DFT results

We ran GGA-PBEsol on Ti₈₀Si₂₀ in the amorphous state (melt-quenched) (remark: a learned potential made the glass) and found that its shortest distance from Si to the nearest Si is 2.43 Å, its shortest distance from Si to the nearest Ti is 2.45 Å and its shortest distance from Ti to the nearest Ti is 2.35 Å. We ran GGA-PBEsol on Si lattice sites left vacant at random in nickel silicide NiSi [#62] (6.2 per 100 lattice sites, or 12% of the Si sites) (remark: many defects may have changed form on relaxing; a cell changed shape, which a film might not allow) and found that its shortest distance from Si to the nearest Si is 2.44 Å, its shortest distance from Si to the nearest Ni is 2.17 Å and its shortest distance from Ni to the nearest Ni is 2.37 Å. We ran GGA-PBEsol on Si randomly substituted for Pt in platinum silicide Pt₂Si [#139] (6.1 per 100 lattice sites, or 9% of the Pt sites) (remark: even the perfect host changes shape in PBEsol, so it may not keep this structure; many defects may have changed form on relaxing; a cell changed shape, which a film might not allow) and found that its shortest distance from Si to the nearest Si is 2.33 Å, its shortest distance from Si to the nearest Pt is 2.35 Å and its shortest distance from Pt to the nearest Pt is 2.73 Å. When Ta₃₆Si₂₄N₄₀ in the amorphous state (melt-quenched) is calculated with GGA-PBEsol (remark: a learned potential made the glass), the shortest distance from Si to the nearest Si is 2.22 Å, the shortest distance from Si to the nearest Ta is 2.41 Å, the shortest distance from Si to the nearest N is 1.68 Å, the shortest distance from Ta to the nearest Ta is 2.70 Å, the shortest distance from Ta to the nearest N is 1.89 Å and the shortest distance from N to the nearest N is 2.40 Å. When atomic site-swapping disorder in nickel silicide Ni₂Si [#62] (long-range order parameter 0.51, where 1 is ordered and 0 random) is calculated with GGA-PBEsol (remark: the lattice partly rebuilt itself on relaxing; a cell changed shape, which a film might not allow), the shortest distance from Si to the nearest Si is 2.39 Å, the shortest distance from Si to the nearest Ni is 2.22 Å and the shortest distance from Ni to the nearest Ni is 2.35 Å. When Si lattice sites left vacant at random in platinum silicide PtSi [#62] (6.0 per 100 lattice sites, or 12% of the Si sites) is calculated with GGA-PBEsol (remark: the perfect host distorts too; a cell changed shape, which a film might not allow), the shortest distance from Si to the nearest Si is 2.62 Å, the shortest distance from Si to the nearest Pt is 2.28 Å and the shortest distance from Pt to the nearest Pt is 2.59 Å. We ran GGA-PBEsol on Si randomly substituted for V in vanadium silicide V₃Si [#223] (6.2 per 100 lattice sites, or 8% of the V sites) and found that its shortest distance from Si to the nearest Si is 2.33 Å, its shortest distance from Si to the nearest V is 2.32 Å and its shortest distance from V to the nearest V is 2.24 Å. When Ru₂Si in the amorphous state (melt-quenched) is calculated with GGA-PBEsol (remark: a learned potential made the glass), the shortest distance from Si to the nearest Si is 2.38 Å, the shortest distance from Si to the nearest Ru is 2.25 Å and the shortest distance from Ru to the nearest Ru is 2.39 Å.